Simulation summary

At the PBEsol on r2SCAN+rVV10 geometries level, a free-standing (111) film of 5 cation layers cut from monoclinic (P21/c) Hf0.5Zr0.5O2 (Hf and Zr in alternate planes, with 3 H2O taken up on each face per 49 Å² cell) (remark: not checked against measurements) shows an energy with respect to the bulk monoclinic (P21/c) phase and isolated H2O at 0 K of -7.5 meV per cation.

According to LC-ωPBE-D3(BJ)/SMD//B3LYP-D4, neutral Mo–O bond hydrolysis in MoO2(OH)–OMoO2OH (MoO3 cluster model) in water (microsolvated by 3 additional waters, hydrolysis in pure water) (remark: this method missed its lab check; includes the metal's uptake of water; the metal may hold too few waters; forms with a further bridge, which can be much lower, were left out) has a relative Gibbs energy of the pre-reactive complex (25 °C, separated reactants as zero) of 7.0 kJ mol⁻¹ and a ΔGPC relative to isolated reactants (T = 25 °C) of 21.6 kJ mol⁻¹.

According to LAK on r2SCAN geometries, an In atom (bonded to 6 O; 3.42 Å from the defect) at an O vacancy holding one H (charge +1; as H on metal; the missing O was bonded to 3 In and 1 Zn; nearest metals Zn at 1.8 Å, In at 2.1 Å, In at 2.5 Å, In at 2.6 Å and Zn at 3.6 Å) in amorphous In-Ga-Zn-O (In:Ga:Zn = 3:1:2) (remark: such values missed their lab check, which had only other elements; a learned potential made the glass) has a ¹¹⁵In C_Q of 122 MHz.

At the LAK on r2SCAN geometries level, a Zn atom (neighbours O at 1.89, 1.92, 1.99 and 2.15 Å; nearest metal In at 2.92 Å; 4.43 Å from the defect) at interstitial H (charge 0; as H on metal; nearest metals Zn at 1.7 Å, Ga at 2.5 Å, Ga at 2.8 Å, Ga at 2.9 Å and In at 2.9 Å) in amorphous In-Ga-Zn-O (In:Ga:Zn = 1:2:1) (remark: a learned potential made the glass; the isotropic part lacks core polarization; this form is never the stable one in HSE06) shows an isotropic ⁶⁷Zn hyperfine coupling constant of -5.1 MHz, a smallest-magnitude principal value of the ⁶⁷Zn hyperfine tensor of -3.1 MHz, a ⁶⁷Zn hyperfine principal value (intermediate in magnitude) of -5.6 MHz and a ⁶⁷Zn hyperfine tensor eigenvalue of greatest magnitude of -6.5 MHz.

At the ωB97M-V without VV10//ωB97X-D3(BJ) level, gaseous NbCl4(NHMe) (name: tetrachloro(methylamido)niobium) (remark: not checked against measurements) shows a rotationally averaged electronic polarisability in the static limit of 19.0 Å3.

At the r2SCAN+rVV10 level, a C atom (in C2H6NSi; bonded to 3 H and N) of the adsorbed product of the step O-SiH(NMe2)2* → O-SiH(NMeCH2)* + HNMe2 (earlier: SiH(NMe2)3 binds at O-H and loses NMe2 as HNMe2) on low-cristobalite SiO2 (101) facet terminated by single silanols at 4.9/nm² (areal coverage of 0.61 per square nanometer) (remark: the product may have lower forms) shows a minimum C–H bond length of 1.09 Å, a longest C–H bond length of 1.10 Å, a length of the C–N bond of 1.46 Å and a perpendicular height above the outermost heavy atom of the adsorbate-free substrate of 1.8 Å.

According to CCSD(T)//ωB97X-D3(BJ), the gas-phase dissociative electron attachment e⁻ + Ta(NtBu)H → Ta(NtBu) + H⁻ (remark: not checked against measurements; a ground state's spin is unsure; lacks the spin-orbit correction) has a thermodynamic threshold (T = 0 K) of 1.88 eV.

At the optB88-vdW//rev-vdW-DF2 level, rhombohedral VI3 (R-3) (remark: not checked against measurements; open d shells are described poorly without a U) shows a harmonic-phonon reaction enthalpy for formation from solid V and I2 gas (298 K, 1 bar) of -0.852 eV per atom.